Calculations on Ru6PtCoSi8 (Pm, monoclinic) with AM05 yield a magnetic moment per atom of 0.0 μB/atom. Calculations on Mn3N (P6322, hexagonal) with HSE12s yield a magnetic moment per atom of 2.4 μB/atom. With HSE06, we obtain for ordered PuAs0.75P0.25 (Pm-3m, cubic) ((001) in-plane biaxial strain of +1.5%) (remark: doubtful: the cells may be in different spin or electronic states, so their differences needn't come from the stated change) a magnetic moment per atom of 2.5 μB/atom. Calculations on Al4Ni3CoMn8 (P-43m, cubic) (under uniaxial strain of -0.8% in the [110] direction) with PBEsol (remark: doubtful) yield a magnetic moment per atom of 0.4 μB/atom.